Computed values

* Mg3MnN4 (space group Pmn21): r2SCAN C11 209 GPa, C12 107 GPa, C13 99.7 GPa, C22 219 GPa, C23 95.6 GPa, C33 178 GPa
* Y2InSbO7 (space group Imma, orthorhombic): r2SCAN C11 281 GPa, C12 123 GPa, C13 99.9 GPa, C22 331 GPa, C23 120 GPa, C33 309 GPa
* AsP (space group P2/m, monoclinic): r²SCAN+rVV10 C11 37.6 GPa, C12 38.6 GPa, C13 -2.2 GPa, C22 161 GPa, C23 3.0 GPa, C33 50.9 GPa
* La6As2P3Se (space group C2/m, monoclinic): r²SCAN+rVV10 C44 73.2 GPa, C55 39.3 GPa, C66 35.2 GPa, C15 17.5 GPa, C25 -9.5 GPa, C35 -7.9 GPa
* Na3LiZr2Se6 (space group C2/m, monoclinic): r2SCAN C11 83.7 GPa, C12 24.2 GPa, C13 20.9 GPa, C22 83.6 GPa, C23 21.6 GPa, C33 68.5 GPa
* FeIr3Al2 (space group P4/mmm, tetragonal): r2SCAN C11 388 GPa, C12 172 GPa, C13 195 GPa, C33 370 GPa, C44 148 GPa, C66 150 GPa
* Ni2PdO4 (space group Cmmm, orthorhombic): r²SCAN+U C44 72.6 GPa, C55 70.0 GPa, C66 65.8 GPa
* C10H15N3OS (space group P-1, triclinic): r²SCAN+rVV10 C11 23.1 GPa, C12 8.1 GPa, C13 9.5 GPa, C22 24.2 GPa, C23 10.2 GPa, C33 19.6 GPa